DFT results

Crystal & Method & Energy relative to the initial configuration [eV] \\
\hline
Si: the Si(001) surface with 4 N and 2 H added, structure 9a5bde & PBEsol & -0.95 \\